| formula | space group | method | remark | highest zone-center phonon [cm-1] |
|---|---|---|---|---|
| W2MnRu3 | P4/mmm | PET-OMat-S (machine-learned potential) | not the ground state; without LO-TO splitting | 231 |